Computed values

Within PET-OMAD-S (machine-learned potential), Hf<sub>5</sub>C<sub>2</sub>N<sub>3</sub> (space group R-3m) is found to have a shear modulus (Hill average) of 166.6 GPa, a Young's modulus (Hill average) of 408.6 GPa, an elastic constant C11 of 462.3 GPa, an elastic constant C12 of 130.4 GPa, an elastic constant C13 of 156.9 GPa and an elastic constant C33 of 428.0 GPa.